DFT results

crystal; symmetry; theory; magnetic moment per atom [μB/atom]
CaSc2Rh3; P4/mmm; r2SCAN; 0.0
In15PdAg16Te24Se8; No. 1; r2SCAN+rVV10; 0.0
Ge2SiO6; Ibam; r2SCAN; 0.0
GaHf4C2; No. 63; r2SCAN+rVV10; 0.0
Cr2LaKO8; No. 14; r2SCAN+U; 0.0
CaRu4B4; P42/n; r2SCAN; 0.0
Se11F72Te; No. 147; optB86b-vdW; 0.0
Y11Ge10; No. 139; r2SCAN; 0.0